Calculated properties

GGA-PBEsol run on Y,Sc-codoped polar orthorhombic (Pca2_1) HfO2 with Y on 6.25% and Sc on 6.25% of the cation sites and compensating vacancies on 3.12% of the O sites, stress-free, one quasi-random Hf28Y2Sc2O62 cell, uniform polarization reversal with the polar and spacer layers swapping roles (remark: not checked against measurements) finished: switching barrier = 42.6 meV per formula unit, energy of the reversed state relative to the start, with the dopants left in place = 18.4 meV per formula unit, spontaneous polarization (half the charge switched along c) = 45.2 μC/cm²
r2SCAN + Landauer transport run on S-for-Ti substitution at the (011) twin boundary of C54-TiSi2, 0.88 solute atoms per nm², with a the shortest axis and c the longest (remark: this method missed its lab check on pure metals' clean boundaries; may not be converged) finished: specific resistance added to the clean boundary's = 0.329 fΩ m², specific resistance = 1.16 fΩ m², mean electron reflection probability = 41.5 %, Landauer conductance per area = 0.3585 ×10¹⁵ S/m²
r²SCAN run on a-InGaZnO4 (low density, 5.53 g/cc), In atom (bonded to 6 O; 3.68 Å from the defect) at an O vacancy (charge +2; the missing O was bonded to 3 In and 1 Ga; nearest metals In at 1.7 Å, Ga at 2.5 Å, In at 2.5 Å, In at 2.6 Å and Zn at 3.0 Å) (remark: such values missed their lab check, which had only other elements; a learned potential made the glass; includes a lasting rearrangement of the glass) finished: quadrupole coupling C_Q of ¹¹⁵In = 275 MHz, field-gradient asymmetry η = 0.84
HSE06 ΔSCF on r2SCAN geometries run on wurtzite BeO [P63mc], vacancy of O next to a vacancy of O, charge +2, atom: Be with 3 O at 1.59 to 2.06 Å and 1 Be at 2.25 Å, 1.4 Å from the defect (remark: such values missed their lab check, which had only other elements) finished: core-level Be 1s binding-energy shift (relative to the perfect crystal) = 0.96 eV
HSE run on monoclinic Ga2O3, missing O atom (VO), on the O site with 3 Ga neighbours at a mean 1.87 Å, net spin 1 μB at charge +1 and 0 μB at charge 0, in a metastable form at charge +1 (remark: one charge is never the lowest (negative U); such barriers missed their lab check, and real ones can be far lower) finished: classical capture barrier from the configuration-coordinate curves (electron capture at charge +1) = 0.13 eV, Marcus capture barrier (electron capture at charge +1) = 0.15 eV
LAK on r2SCAN geometries run on amorphous oxide of In and Zn in the atomic ratio 1:3, O atom (bonded to 1 In and 3 Zn; 3.56 Å from the defect) at an O vacancy holding one H (charge +1; as H on metal; the missing O was bonded to 1 In and 3 Zn; nearest metals In at 1.9 Å, Zn at 2.0 Å, Zn at 2.0 Å, Zn at 2.3 Å and Zn at 3.4 Å) (remark: such values missed their lab check; a learned potential made the glass; includes a lasting rearrangement of the glass) finished: quadrupole coupling C_Q of ¹⁷O = 4.02 MHz
rev-vdW-DF2 run on loss of the CF3C(O)CC(CF3)O ligand from Rh(CF3C(O)CC(CF3)O)* to the Rh(211) surface, leaving Rh* (remark: an earlier saddle may be higher) finished: Rh-C distance in the transition state (breaking bond) = 2.47 Å, magnitude of the transition state's imaginary frequency (rigid slab) = 91 cm-1, net Bader charge on the adsorbate in the transition state = -0.91 e, zero-point correction to the forward barrier = -0.03 eV
ωB97M-V//ωB97X-D3(BJ) run on gas-phase protolysis Si(CH3)3(N(CH3)2) + HCl → SiCl(CH3)2(N(CH3)2) + CH4 finished: Eckart tunneling factor at the highest transition state (100 °C) = 1.1, Eckart tunneling factor at the highest transition state (200 °C) = 1.1, Eckart tunneling factor at the highest transition state (300 °C) = 1, Eckart tunneling factor at the highest transition state (400 °C) = 1